First-principles data

According to MS-PBEl, In7Zn2 (P-31m) (remark: doubtful) has an electronic density of states near the Fermi level (within about 0.2 eV) of 0.337 states/eV per atom.
At the HSE06 hybrid DFT level, CuHf2In (P4/mmm) shows an electronic density of states near the Fermi level (within about 0.2 eV) of 0.452 states/eV per atom, a mean magnitude of the group velocity on the Fermi surface of 3.104 10⁵ m/s, a G_H of 34.87 GPa, an isotropic Young's modulus in the Voigt–Reuss–Hill (VRH) scheme of 95.00 GPa, an elastic constant C11 of 150.3 GPa and an elastic constant C12 of 83.27 GPa.
According to SCAN+rVV10, BaLuPd2Ga2 (P-3m1) has an electronic density of states near the Fermi level (within about 0.2 eV) of 0.660 states/eV per atom.
At the DFT (PBEsol) level, CuSnP2 (I-42d) shows an electronic density of states near the Fermi level (within about 0.2 eV) of 0.484 states/eV per atom, a G_H of 18.84 GPa, an isotropic Young's modulus in the Voigt–Reuss–Hill (VRH) scheme of 52.53 GPa, an elastic constant C11 of 92.41 GPa, an elastic constant C12 of 80.28 GPa and an elastic constant C13 of 73.19 GPa.
According to DFT-LDA, Ni2Al (Cmc21) has an electronic density of states near the Fermi level (within about 0.2 eV) of 0.705 states/eV per atom.
At the DFT (PBEsol) level, AlBTi2Zr (P4/mmm) shows an electronic density of states near the Fermi level (within about 0.2 eV) of 0.620 states/eV per atom, a G_H of 95.20 GPa, an isotropic Young's modulus in the Voigt–Reuss–Hill (VRH) scheme of 230.1 GPa, an elastic constant C11 of 302.4 GPa, an elastic constant C12 of 51.75 GPa and an elastic constant C13 of 39.14 GPa.
At the SCAN level, AsBaSi (P-6m2) shows an electronic density of states near the Fermi level (within about 0.2 eV) of 0.411 states/eV per atom and a mean magnitude of the group velocity on the Fermi surface of 7.072 10⁵ m/s.
At the r2SCAN+D4+SOC level, AlAu4 (Cmmm) shows an electronic density of states near the Fermi level (within about 0.2 eV) of 0.283 states/eV per atom.
At the DFT-LDA level, TaPt (Cmcm) (+1.5% biaxial strain in the (010) plane) shows an electronic density of states near the Fermi level (within about 0.2 eV) of 0.856 states/eV per atom and a mean magnitude of the group velocity on the Fermi surface of 3.307 10⁵ m/s.
At the r2SCAN meta-GGA level, AlZr6Sn (P-6m2) shows an electronic density of states near the Fermi level (within about 0.2 eV) of 0.618 states/eV per atom.
At the r2SCAN+rVV10 level, LiPd7 (Fm-3m) shows an electronic density of states near the Fermi level (within about 0.2 eV) of 1.409 states/eV per atom.
At the HSE06 hybrid DFT level, VTa3Nb2C3 (P3m1) (remark: doubtful) shows an electronic density of states near the Fermi level (within about 0.2 eV) of 0.230 states/eV per atom.
According to rVV10, GeS3SnTe (P3m1) has an electronic density of states near the Fermi level (within about 0.2 eV) of 0.437 states/eV per atom, a G_H of 11.74 GPa, an isotropic Young's modulus in the Voigt–Reuss–Hill (VRH) scheme of 31.89 GPa, an elastic constant C11 of 73.46 GPa, an elastic constant C12 of 41.61 GPa and an elastic constant C13 of 24.54 GPa.
At the DFT (PBEsol) level, MgSi5 (P-6m2) shows an electronic density of states near the Fermi level (within about 0.2 eV) of 0.400 states/eV per atom, a direction-averaged Drude plasma frequency of 12.28 eV, an intraband plasma frequency ω_p (E ∥ ab) of 13.14 eV, a bare c-axis plasma frequency ω_p,c of 10.35 eV, an orientation-averaged ρλ product of 4.906 10⁻¹⁶ Ω m² and an ab-plane ρ × λ of 4.427 10⁻¹⁶ Ω m².
At the HSE06 hybrid DFT level, CuMnNi (I4mm) (remark: doubtful: the k-mesh, or the interpolation on it, may be too coarse) shows an electronic density of states near the Fermi level (within about 0.2 eV) of 0.331 states/eV per atom.
At the DFT-LDA level, As2KPt2 (I4/mmm) shows an electronic density of states near the Fermi level (within about 0.2 eV) of 0.474 states/eV per atom.
According to r2SCAN+rVV10, Pb2GeSi (P3m1) has an electronic density of states near the Fermi level (within about 0.2 eV) of 0.377 states/eV per atom.
At the r2SCAN+rVV10 level, cubic titanium(III) fluoride shows an electronic density of states near the Fermi level (within about 0.2 eV) of 0.561 states/eV per atom, a mean magnitude of the group velocity on the Fermi surface of 2.547 10⁵ m/s, a spin polarization around the Fermi energy of 100 % and a largest on-site spin moment of 0.791 μB.
At the WC level, Ru2V (Immm) (biaxially strained by -0.8% in the (100) plane) shows an electronic density of states near the Fermi level (within about 0.2 eV) of 1.420 states/eV per atom and a mean magnitude of the group velocity on the Fermi surface of 3.259 10⁵ m/s.
At the DFT-LDA level, AlCd4 (Immm) (remark: doubtful) shows an electronic density of states near the Fermi level (within about 0.2 eV) of 0.310 states/eV per atom.
At the PBEsol+D3 level, Bi2S6Sr (P-31m) shows an electronic density of states near the Fermi level (within about 0.2 eV) of 0.336 states/eV per atom.
At the MGGAC level, ScZr2MgN (P4/mmm) (+2.4% biaxial strain in the (001) plane, other dimensions held) shows an electronic density of states near the Fermi level (within about 0.2 eV) of 0.471 states/eV per atom.
According to r2SCAN+SOC, Hf4PtPd (P4/mmm) (+1.2% uniaxial strain along [001]) has an electronic density of states near the Fermi level (within about 0.2 eV) of 0.558 states/eV per atom, an energy relative to the unstrained structure of 0.614 meV per atom and a uniaxial stress σ (positive in tension) of 1.022 GPa.
At the mBEEF level, Au3V (P4/mmm) (lattice parameters set to NbAu3 values) shows an electronic density of states near the Fermi level (within about 0.2 eV) of 0.859 states/eV per atom and a mean magnitude of the group velocity on the Fermi surface of 3.898 10⁵ m/s.